Calculated properties

Formula, Space group, Theory, Remark, Mixing enthalpy with respect to Aea2 BaO3 and Aea2 BaS3 [meV atom⁻¹]
Ba2O5S, "C2, #5", r²SCAN, doubtful: the cell and its end members may not have kept one structure, -311.0